compound; space group; system; method; remark; magnetic moment [Bohr magnetons per atom]
FePt2Ti; #139; (100) slab, film thickness 3.8 Å; WC; doubtful; 0.63